{"formula": "MoWAl4", "sg": "Cmmm, orthorhombic", "xc": "rev-vdW-DF2", "density of states within about 0.2 eV of the Fermi level [states/eV per atom]": 0.862}
{"formula": "HgSiF6", "sg": "R-3, rhombohedral", "xc": "DFT-r2SCAN", "remark": "without LO-TO splitting", "highest zone-center phonon [cm-1]": 697}
{"formula": "NiAgGaAl", "sg": "F-43m, cubic", "xc": "GAM", "bulk modulus [GPa]": 116}
{"formula": "WTaNbRu3", "sg": "P4mm, tetragonal", "xc": "DFT-HSE06", "calculated band gap [eV]": 0.00}